With RPBE, we obtain for LaScO3 (space group P21/m) an average electron effective mass of 0.82 mₑ.
With PBEsol, we obtain for As2BaHgSr (space group P3m1) an elastic constant C44 of 23.75 GPa.